BaCu2Al (R-3m) / r2SCAN / atomic volume: 23.0 Å^3/atom
Cu2B2S2TeSe (C2) / r2SCAN / atomic volume: 16.5 Å^3/atom
CaHfO3 (R-3) / PBEsol / atomic volume: 13.3 Å^3/atom
Nb2RuCo3 (R-3m) / SevenNet-l3i5 (machine-learned potential) / atomic volume: 13.5 Å^3/atom